| Crystal | Case | Functional | Remark | Isotropic ²⁹Si hyperfine coupling a [MHz] | Axial ²⁹Si hyperfine coupling b (A∥ = a + 2b) [MHz] |
|---|---|---|---|---|---|
| diamond cubic silicon | titanium at an interstitial site, charge +1, spin 3/2, about Td symmetry, nucleus: Si with 4 Si at 2.36 Å, 8.06 Å from the atom with the most spin, mean of 24 alike | HSE06 | the isotropic part lacks core polarization | -1.12 | -0.05 |